Computed values

Formula, Space group, System, Theory, Result
Ta2W7, P-3m1, -, PBEsol, electronic density of states near the Fermi level (within about 0.2 eV) 0.348 states/eV per atom; isotropic shear modulus μ (Hill approximation) 138.6 GPa; VRH Young's modulus 360.1 GPa; stiffness matrix element C11 477.7 GPa; stiffness matrix element C12 199.8 GPa; stiffness matrix element C13 220.0 GPa
Au3SbSeTe3, R3m, -, vdW-DF3-opt1, electronic density of states near the Fermi level (within about 0.2 eV) 0.596 states/eV per atom
PtTe, R-3m, -1.2% uniaxial strain along [1-100], HSE06+D3(BJ), electronic density of states near the Fermi level (within about 0.2 eV) 0.369 states/eV per atom; ⟨vF⟩ 10.13 10⁵ m/s; energy difference ΔE with respect to the unstrained lattice 0.764 meV per atom; uniaxial tensile stress (negative in compression) -1.041 GPa
Y3Zr2N4, P-3m1, -, PBEsol, electronic density of states near the Fermi level (within about 0.2 eV) 0.428 states/eV per atom; stiffness matrix element C11 314.6 GPa; stiffness matrix element C12 85.74 GPa; stiffness matrix element C13 70.67 GPa; stiffness matrix element C33 260.0 GPa; stiffness matrix element C44 -8.06 GPa
L12 TiNi3, Pm-3m, -, GAM, electronic density of states near the Fermi level (within about 0.2 eV) 0.611 states/eV per atom; ⟨vF⟩ 1.704 10⁵ m/s; isotropic shear modulus μ (Hill approximation) 98.50 GPa; VRH Young's modulus 245.8 GPa; stiffness matrix element C11 246.7 GPa; stiffness matrix element C12 120.2 GPa
SrZn2Ga3, P6/mmm, -, LDA, electronic density of states near the Fermi level (within about 0.2 eV) 0.337 states/eV per atom
PtAl4Si, R-3m, -, r2SCAN, electronic density of states near the Fermi level (within about 0.2 eV) 0.283 states/eV per atom; intraband plasma frequency ωp (isotropic average) 5.935 eV; Drude ħω_p (ab-plane component) 6.693 eV; intraband plasma energy for polarisation parallel to the c axis 4.007 eV; (ρλ)_avg over directions 13.26 10⁻¹⁶ Ω m²; basal-plane ρλ 10.69 10⁻¹⁶ Ω m²
HfTa3CN3, P3m1, -, WC, electronic density of states near the Fermi level (within about 0.2 eV) 0.372 states/eV per atom
Ti2In2N, R-3m, -, TM, electronic density of states near the Fermi level (within about 0.2 eV) 0.524 states/eV per atom
TaHfWMo, P4mm, -, SCAN+rVV10, electronic density of states near the Fermi level (within about 0.2 eV) 1.114 states/eV per atom; ⟨vF⟩ 5.061 10⁵ m/s
Co3InN, Pm-3m, on the lattice of Co3PdN, BEEF-vdW, electronic density of states near the Fermi level (within about 0.2 eV) 0.575 states/eV per atom; electron spin polarization in an energy window around EF -38.38 %; largest on-site spin moment 0.940 μB
PtAuSn4, P4/mmm, -, rVV10, electronic density of states near the Fermi level (within about 0.2 eV) 0.476 states/eV per atom